[LDA] MgPdO2 (R-3m), (10-10) surface, 3.5 Å film (remark: doubtful: it includes the strain energy of another functional's geometry): γ_surf = 1.31 J/m²
[MACE-MPA-0 (machine-learned potential)] MnCoP (Pnma), (010) surface, 6.8 Å film: γ_surf = 1.90 J/m²
[SevenNet-l3i5+D3(BJ) (machine-learned potential)] Ta2O5 (Cmmm), (110) surface, 7.4 Å film: γ_surf = 0.80 J/m²
[r²SCAN] half-Heusler NiMnSb (F-43m), (110) surface, 10.3 Å film (remark: doubtful: it includes the strain energy of another functional's geometry): γ_surf = 1.31 J/m²